{"formula": "molybdenum trioxide-II", "case": "yttrium dopant on a molybdenum site (YMo), on 1 of 8 sublattice sites", "xc": "DFT-r2SCAN", "M_tot per cell [μB]": 3, "highest spin magnetic moment among all atomic sites [μB]": 1.556}
{"formula": "HfZr3O8", "sg": "C222", "case": "Nb substituting for Zr (site 1 of 2), 1 in 12", "xc": "r2SCAN+D3(BJ)-ATM", "M_tot per cell [μB]": 1, "highest spin magnetic moment among all atomic sites [μB]": 0.539}
{"formula": "monoclinic CdK₂N₁₂", "sg": "#12", "case": "neutral vacant potassium site (VK), calculated in a cell of 45 atoms", "xc": "vdW-DF2", "remark": "doubtful", "M_tot per cell [μB]": 1}
{"formula": "tetragonal Al₂SiS", "sg": "#122", "case": "zinc dopant on an aluminum site (ZnAl), on 1 of 32 sublattice sites", "xc": "DFT-PBEsol", "M_tot per cell [μB]": 0.979, "highest spin magnetic moment among all atomic sites [μB]": 0.117}
{"formula": "Mn2CoAl", "sg": "F-43m", "case": "Hf substituting for Mn (next to 4 Co and 4 Mn), 1 in 16", "xc": "r2SCAN+rVV10", "M_tot per cell [μB]": 61, "highest spin magnetic moment among all atomic sites [μB]": 3.734}
{"formula": "monoclinic NiY₂F₈", "sg": "#12", "case": "neutral interstitial xenon atom (Xeᵢ), calculated in a cell of 33 atoms", "xc": "TM", "M_tot per cell [μB]": 6, "highest spin magnetic moment among all atomic sites [μB]": 1.744}
{"formula": "Cs2PdHgBr6", "sg": "I4/mmm", "case": "S substituting for Br (next to 1 Pd), 1 in 24", "xc": "DFT-HSE06", "M_tot per cell [μB]": 1, "highest spin magnetic moment among all atomic sites [μB]": 0.560}
{"formula": "orthorhombic strontium thiogallate (SrGa₂S₄)", "sg": "#66", "case": "arsenic dopant on a sulfur site (AsS) (site 1 of 2), on 1 of 32 sublattice sites", "xc": "DFT-r2SCAN", "M_tot per cell [μB]": 1, "highest spin magnetic moment among all atomic sites [μB]": 0.410}